DFT results

At the r²SCAN level, BaIn2Al2 (C2/m) (NSP calculation) shows a mass per unit volume of 5.23 g cm⁻³, a cohesive energy per atom of 3.17 eV atom⁻¹ and a density of states at the Fermi level of 0.173 per eV per atom. According to r²SCAN, Th3N4 (thorium(IV) nitride) (R-3m) has a κL along a at 300 K (BTE, r2SCAN) of 5.92 W/m-K, a κph(300 K) parallel to b from the Peierls–Boltzmann equation at the r²SCAN level of 5.92 W/m-K, a κL along c at 300 K (r2SCAN-BTE) of 4.55 W/m-K, a Λ at κ_cum/κL = 0.5 (r2SCAN phonon BTE, 300 K) of 27.5 nm, a directionally averaged lattice thermal conductivity κl at 300 K for a monoisotopic composition (Peierls–Boltzmann equation, r2SCAN) of 5.47 W/m-K and a 4-phonon to total scattering rate ratio for heat-carrying modes (phonon BTE, r2SCAN, 300 K) of 9.8 %. At the r²SCAN level, ordered Ga0.5Al1.5O3 (P-1) shows a magnetic moment per atom of 0.00 Bohr magnetons per atom. According to HSE, Al4SiO8 (C2/m) has a theoretical bandgap of 6.67 eV. Measurements on Al4SiO8 (mullite, Pbam) find a band gap of 7.7 eV (single crystal, electron energy loss).